Simulation summary

formula	system	method	remark	result
amorphous Ga2O3	O atom (bonded to 3 Ga at 1.86 to 1.93 Å) (the lower in coupling of 2 such), defect-free, quenched sample 6	r²SCAN with semicore states	such values missed their lab check; a learned potential made the glass	¹⁷O quadrupolar coupling constant C_Q 5.46 MHz
a-InZnO (In:Zn = 1:2)	O atom (bonded to 1 In and 3 Zn; 2.63 Å from the defect) at interstitial H (charge +1; as a hydroxyl; nearest metals Zn at 2.4 Å, Zn at 2.5 Å, Zn at 2.6 Å, Zn at 2.7 Å and In at 2.7 Å)	HSE06 on r²SCAN geometries	such values missed their lab check; a learned potential made the glass	¹⁷O quadrupolar coupling constant C_Q 5.17 MHz
a-InGaO (In:Ga = 2:1)	O atom (bonded to 2 In and 2 Ga; to 1 In and 2 Ga without the defect; 2.85 Å from the defect) at an O vacancy (charge +2; the missing O was bonded to 4 In; nearest metals In at 2.1 Å, In at 2.2 Å, In at 2.4 Å, In at 2.7 Å and In at 3.2 Å)	r2SCAN meta-GGA	such values missed their lab check; a learned potential made the glass; the sign means little, as η is near 1	¹⁷O quadrupolar coupling constant C_Q -2.85 MHz; quadrupolar asymmetry 0.92
In-Ga-Zn oxide (amorphous, 2:3:1 metal atomic ratio)	O atom (bonded to 1 In and 2 Ga; 3.19 Å from the defect) at an O vacancy (charge 0; the missing O was bonded to 1 In and 2 Ga; nearest metals Ga at 1.5 Å, In at 1.9 Å, Ga at 2.4 Å, Ga at 3.3 Å and Ga at 3.7 Å)	LAK on r²SCAN geometries	such values missed their lab check; a learned potential made the glass	¹⁷O quadrupolar coupling constant C_Q 3.80 MHz
In-Ga-Zn oxide (amorphous, 5:1:6 metal atomic ratio)	O atom (bonded to 3 In; 2.91 Å from the defect) at an O vacancy holding one H (charge -1; as H on metal; the missing O was bonded to 3 In and 1 Ga; nearest metals In at 2.2 Å, In at 2.6 Å, Ga at 2.7 Å, In at 2.8 Å and In at 3.3 Å)	r2SCAN meta-GGA	such values missed their lab check; a learned potential made the glass; it may ionize in a larger cell; metals trap two of the electrons, and in HSE06 such forms are almost never as stable as charge +1	¹⁷O quadrupolar coupling constant C_Q 5.48 MHz; quadrupolar asymmetry 0.53
a-InZnO (In:Zn = 5:1)	O atom (bonded to 4 In at 2.09 to 2.38 Å), quenched, defect-free, sample ID 5	r²SCAN with semicore states	such values missed their lab check; a learned potential made the glass	¹⁷O quadrupolar coupling constant C_Q 3.24 MHz
a-InZnO (In:Zn = 1:1)	O atom (bonded to 2 In and 1 Zn; 3.17 Å from the defect) at interstitial H (charge +1; as a hydroxyl; nearest metals In at 2.6 Å, In at 2.7 Å, In at 2.8 Å, Zn at 3.0 Å and In at 3.1 Å)	LAK on r²SCAN geometries	such values missed their lab check; a learned potential made the glass	¹⁷O quadrupolar coupling constant C_Q 2.26 MHz
a-InZnO (In:Zn = 2:1)	O atom (neighbours In at 2.04 Å (which has 6 O), In at 2.08 Å (5 O), In at 2.23 Å (3 O); 2.43 Å from the defect) at an O vacancy with one H 2.8 Å away (charge -1; as H on metal; the missing O was bonded to 3 In; the metals nearest to the vacant site are In at 1.4 Å, Zn at 2.0 Å, Zn at 2.4 Å, In at 2.5 Å and Zn at 3.2 Å)	HSE06 on r²SCAN geometries	such values missed their lab check; a learned potential made the glass; the structure isn't a minimum in HSE06; it may ionize in a larger cell; metals trap two of the electrons, and in HSE06 such forms are almost never as stable as charge +1	¹⁷O quadrupolar coupling constant C_Q 4.16 MHz; quadrupolar asymmetry 0.11
amorphous InGaZnO4 with a low mass density of 5.53 g cm⁻³	O atom (bonded to 1 Ga and 2 Zn; 3.44 Å from the defect) at two interstitial H from a split H2 (charge 0; as one H on metal and a hydroxyl; the metals nearest to either H are Zn at 1.7 Å, Zn at 1.7 Å, Zn at 2.3 Å, Ga at 2.4 Å and Ga at 2.6 Å)	HSE06 on r²SCAN geometries	such values missed their lab check; a learned potential made the glass	¹⁷O quadrupolar coupling constant C_Q 5.67 MHz
amorphous In-Ga oxide (In:Ga = 1:2)	O atom (bonded to 3 Ga; 2.76 Å from the defect) at an O vacancy (charge 0; the missing O was bonded to 2 In and 1 Ga; nearest metals Ga at 1.6 Å, In at 1.7 Å, In at 2.7 Å, In at 2.9 Å and Ga at 3.4 Å)	LAK on r²SCAN geometries	such values missed their lab check; a learned potential made the glass; the sign means little, as η is near 1	¹⁷O quadrupolar coupling constant C_Q -4.31 MHz
In-Ga-Zn oxide (amorphous, 1:3:6 metal atomic ratio)	O atom (bonded to 1 In and 2 Ga; 2.97 Å from the defect) at interstitial H (charge -1; as H on metal; nearest metals Ga at 1.6 Å, Ga at 2.0 Å, Ga at 2.9 Å, In at 3.0 Å and Zn at 3.3 Å)	LAK on r²SCAN geometries	such values missed their lab check; a learned potential made the glass; usually not the lowest form at this charge	¹⁷O quadrupolar coupling constant C_Q 5.50 MHz
In-Ga-Zn oxide (amorphous, 1:2:1 metal atomic ratio)	O atom (bonded to 1 In, 2 Ga and 1 Zn at 1.90 to 2.19 Å), quenched, defect-free, sample ID 8	LAK on r²SCAN geometries	such values missed their lab check; a learned potential made the glass	¹⁷O quadrupolar coupling constant C_Q -1.09 MHz
a-InGaO (In:Ga = 1:1)	O atom (bonded to 3 Ga; 2.60 Å from the defect) at interstitial H (charge -1; as a hydroxyl; nearest metals In at 2.4 Å, Ga at 2.4 Å, Ga at 2.5 Å, Ga at 2.8 Å and Ga at 3.1 Å)	LAK on r²SCAN geometries	such values missed their lab check; a learned potential made the glass; it may ionize in a larger cell; metals trap two of the electrons, and in HSE06 such forms are almost never as stable as charge +1	¹⁷O quadrupolar coupling constant C_Q 5.75 MHz
In-Ga-Zn oxide (amorphous, 3:1:2 metal atomic ratio)	O atom (bonded to 2 In and 1 Ga; 2.38 Å from the defect) at interstitial H (charge -1; as H on metal; nearest metals Zn at 1.7 Å, In at 1.8 Å, In at 2.8 Å, In at 2.8 Å and Ga at 3.4 Å)	HSE06 on r²SCAN geometries	such values missed their lab check; a learned potential made the glass; usually not the lowest form at this charge	¹⁷O quadrupolar coupling constant C_Q 5.62 MHz
amorphous In-Ga-Zn oxide (In:Ga:Zn = 4:1:1)	O atom (bonded to 1 In, 1 Ga and 1 Zn; 2.80 Å from the defect) at an O vacancy holding two H (charge 0; as two H on metals; the missing O was bonded to 3 In; nearest metals In at 2.1 Å, In at 2.2 Å, In at 2.2 Å, In at 3.0 Å and In at 3.4 Å)	HSE06 on r²SCAN geometries	such values missed their lab check; a learned potential made the glass	¹⁷O quadrupolar coupling constant C_Q 4.62 MHz
amorphous In-Ga-Zn oxide (In:Ga:Zn = 1:3:2)	O atom (bonded to 1 Ga and 2 Zn; 3.84 Å from the defect) at interstitial H (charge +1; as a hydroxyl; nearest metals Zn at 2.4 Å, In at 2.5 Å, Zn at 2.6 Å, Ga at 2.8 Å and Zn at 3.5 Å)	LAK on r²SCAN geometries	such values missed their lab check; a learned potential made the glass	¹⁷O quadrupolar coupling constant C_Q 4.05 MHz
amorphous Ga-Zn oxide (Ga:Zn = 1:2)	O atom (bonded to 1 Ga and 2 Zn at 1.81 to 1.93 Å), defect-free, quenched sample 6	r²SCAN with semicore states	such values missed their lab check; a learned potential made the glass; the sign means little, as η is near 1	¹⁷O quadrupolar coupling constant C_Q 4.20 MHz
In-Ga-Zn oxide (amorphous, 1:4:1 metal atomic ratio)	O atom (bonded to 3 Ga; 3.24 Å from the defect) at an O vacancy (charge 0; the missing O was bonded to 1 In, 1 Ga and 1 Zn; nearest metals Ga at 1.5 Å, In at 1.6 Å, Zn at 2.2 Å, Ga at 3.3 Å and Ga at 3.6 Å)	LAK on r²SCAN geometries	such values missed their lab check; a learned potential made the glass	¹⁷O quadrupolar coupling constant C_Q 5.30 MHz
In-Ga-Zn oxide (amorphous, 10:1:1 metal atomic ratio)	O atom (neighbours Ga at 1.88 Å (which has 5 O), Zn at 1.93 Å (4 O), In at 2.13 Å (5 O); 1.88 Å from the defect) at an O vacancy (charge +2; the missing O was bonded to 2 In and 1 Zn; nearest metals Zn at 2.2 Å, In at 2.3 Å, In at 2.9 Å, Ga at 3.0 Å and In at 3.6 Å)	r2SCAN meta-GGA	such values missed their lab check; a learned potential made the glass	¹⁷O quadrupolar coupling constant C_Q 3.66 MHz; quadrupolar asymmetry 0.47
In-Ga-Zn oxide (amorphous, 5:1:3 metal atomic ratio)	O atom (bonded to 3 In and 1 Zn at 2.14 to 2.19 Å), quenched, defect-free, sample ID 6	LAK on r²SCAN geometries	such values missed their lab check; a learned potential made the glass	¹⁷O quadrupolar coupling constant C_Q -2.57 MHz
amorphous In-Zn oxide (In:Zn = 1:5)	O atom (bonded to 1 In and 3 Zn; to 4 Zn without the defect; 3.56 Å from the defect) at interstitial H (charge -1; as a hydroxyl; nearest metals Zn at 2.3 Å, Zn at 2.3 Å, Zn at 2.5 Å, Zn at 2.5 Å and In at 2.6 Å)	LAK on r²SCAN geometries	such values missed their lab check; a learned potential made the glass; it may ionize in a larger cell; metals trap two of the electrons, and in HSE06 such forms are almost never as stable as charge +1	¹⁷O quadrupolar coupling constant C_Q 2.98 MHz
a-GaZnO (Ga:Zn = 5:1)	O atom (bonded to 3 Ga; 3.28 Å from the defect) at an O vacancy (charge +2; the missing O was bonded to 3 Ga; nearest metals Ga at 2.0 Å, Ga at 2.2 Å, Ga at 2.2 Å, Ga at 3.1 Å and Ga at 3.6 Å)	LAK on r²SCAN geometries	such values missed their lab check; a learned potential made the glass; the sign means little, as η is near 1	¹⁷O quadrupolar coupling constant C_Q 3.96 MHz
In-Ga-Zn oxide (amorphous, 3:1:1 metal atomic ratio)	O atom (bonded to 2 In, 1 Ga and 1 Zn; 3.98 Å from the defect) at interstitial H (charge +1; as a hydroxyl; nearest metals Ga at 2.4 Å, In at 2.6 Å, Ga at 2.6 Å, In at 2.9 Å and In at 2.9 Å)	LAK on r²SCAN geometries	such values missed their lab check; a learned potential made the glass	¹⁷O quadrupolar coupling constant C_Q -2.13 MHz
amorphous In-Ga-Zn oxide (In:Ga:Zn = 2:1:2)	O atom (bonded to 1 In and 2 Zn; to 1 In, 1 Ga and 2 Zn without the defect; 3.25 Å from the defect) at an O vacancy (charge 0; the missing O was bonded to 1 Ga and 3 Zn; nearest metals Zn at 1.2 Å, Ga at 1.9 Å, Zn at 2.3 Å, Zn at 2.6 Å and Zn at 3.6 Å)	HSE06 on r²SCAN geometries	such values missed their lab check; a learned potential made the glass	¹⁷O quadrupolar coupling constant C_Q -2.75 MHz